Calculated properties

formula & case & method & remark & log10(k/s⁻¹) at 25 °C, with the molecule already next to the bond & log10(r/s⁻¹) for the per-bond rate r at 25 °C and an equilibrium gas pressure of 1 bar \\
\hline
a-SiC:H with 42 at.% H (modeled as Si$_{40}$C$_{44}$H$_{60}$) & reaction Si-CH3 + HBr → Si-Br + CH4 of one molecule with one Si-CH3 bond, at one 1.89 Å bond picked as typical, with the attacked Si bonded to 3 C and 1 Si, and the leaving C to 3 H and 1 Si at angles of 107°, 107° and 119° to the bond & transition-state theory on r2SCAN+rVV10 & not checked against measurements; the glass is a bond-switching model; may be several orders of magnitude too high; the highest of 2 saddles; rough, as the saddle's unstable mode wasn't resolved; no tunnelling or back reaction & -23.0 & -23.0 \\